Simulation summary

Compound, Space group, Method, Modulus of rigidity [GPa], Young's modulus [GPa]
Co2As2TeSe, P2_1, r²SCAN+rVV10, 100, 237
Ag7ZnMnIn7Te12Se4, P1, r²SCAN+rVV10, 14, 38
Ge4Se3S, R-3m, r²SCAN+rVV10, 22, 53
GaGeO3, P-31m, r²SCAN, 64, 165
ZnIr2S4, Pnma, r²SCAN, 59, 156
CrVO4-type InVO4, -, r²SCAN+U, 45, 115
calcium zirconium carbide (Ca11ZrC24), P-1, r²SCAN, 24, 65
tungsten manganese boride (WMn2B4), Immm, r²SCAN, 210, 503
α-LiAlO2, -, r²SCAN, 115, 278
Ta5Fe5Ru5Ga3Al2, P4/nmm, r²SCAN, 122, 304
Sc-Pt-Ga compound ScPt5Ga2, P4/mmm, r²SCAN, 59, 163
CdAl3PbAs5, P1, r²SCAN+rVV10, 34, 86
Ti4GeN2, Cmcm, r²SCAN, 115, 289
copper indium aluminum oxide (Cu7InAl6O14), P6_3/m, r²SCAN, 78, 204
copper rhenium oxide (CuReO4), Pnma, r²SCAN+U+rVV10, 15, 40
Pt-Ag compound PtAg, P-6m2, r²SCAN, 59, 160
molybdenum ruthenium platinum nitride (Mo6Ru3PtN2), R32, r²SCAN, 111, 299
KSi2As2, Immm, r²SCAN+rVV10, 16, 41
Mo3NiB3, Cmcm, r²SCAN, 202, 500
Ta-Re-Pt compound Ta4RePt2, P2_1/m, r²SCAN, 84, 226
strontium beryllium arsenide (Sr2BeAs2), Ibam, r²SCAN+rVV10, 33, 83
mercury cadmium selenide (Hg2CdSe3), Cc, r²SCAN+rVV10, 13, 36
indium hafnium zirconium nitride (In14Hf7Zr13N30), Pm, r²SCAN, 61, 156
calcium magnesium cobalt silicide (Ca2MgCo2Si2), I4/mmm, r²SCAN+rVV10, 51, 121
Pd-Al compound Pd3Al, I4/mmm, r²SCAN, 40, 111
ScHfFe4, F-43m, r²SCAN, 85, 212
TiNbO3(PO4), P2_1, r²SCAN, 75, 185
poitevinite (CuSO4·H2O), -, r²SCAN, 26, 65
hafnium niobium molybdenum nitride (HfNbMoN3), R3, r²SCAN, 228, 554
Hf9N8Te8, R-3m, r²SCAN, 42, 110
titanium nitride (Ti8N7), P-1, r²SCAN, 167, 414
ScPtAu8, P4/m, r²SCAN, 26, 74